First-principles data

## V2MoMn, (110) film, about 8 Å thick, with Co for the outermost Mn
optB86b-vdW results
remark: doubtful
density of states within about 0.2 eV of the Fermi energy: 1.001 states/eV per atom